When the iron aluminum silicide Fe$_{5}$Al$_{2}$Si (I4/mmm) is calculated with DFT (r2SCAN), the density is 6.33 g/cm³, the energy above competing phases is 85 meV/atom, the cohesive energy is 4.56 eV/atom and the states at Fermi level is 0.50 per eV per atom.
We ran HSE06 with independent particles on the copper manganese bromide CuMnBr$_{4}$ (I$\bar{4}$) (wavelength: 270) and found that its absorption coefficient at 270 nm on HSE06's bands is 3.205 per μm and its electronic permittivity by independent particles on HSE06's bands is 3.74.
We ran hybrid DFT (HSE06) on AgCu$_{2}$SbS$_{4}$ (I$\bar{4}$2m) (temperature: 300) and found that its lattice thermal conductivity in its best direction at 300 K by the Boltzmann equation in HSE06 is 1.82 W/(m K), its mean lattice thermal conductivity with one isotope of each element at 300 K by the Boltzmann equation in HSE06 is 1.78 W/(m K), its share of the heat-carrying phonons' scattering that is by four-phonon collisions at 300 K by the Boltzmann equation in HSE06 is 29.2 %, its free path beyond which half of the heat is carried at 300 K by the Boltzmann equation in HSE06 is 50.1 nm, its lattice thermal conductivity along a at 300 K by the Boltzmann equation in HSE06 is 1.82 W/(m K) and its lattice thermal conductivity along b at 300 K by the Boltzmann equation in HSE06 is 1.82 W/(m K).
When the magnesium titanium molybdenum selenide MgTiMoSe$_{4}$ (Cm) is calculated with hybrid DFT (HSE06), the calculated band gap is 0.00 eV.
We ran DFT (r2SCAN) on Ba6ZrO8 (I4/mmm) and found that its net magnetic moment is 0.00 μB per atom.
When Ba$_{2}$Ag$_{5}$Hg intermetallic (Cmcm) is calculated with r2SCAN+rVV10, the net magnetic moment is 0.00 μB per atom.
We ran DFT (r2SCAN) on W4Mo3 (I4/mmm) and found that its volume is 15.8 Å³ per atom.
When YPd (Pnma) is calculated with DFT (r2SCAN), the density is 7.28 g/cm³, the energy above competing phases is -63 meV/atom, the cohesive energy is 5.04 eV/atom and the states at Fermi level is 0.67 per eV per atom.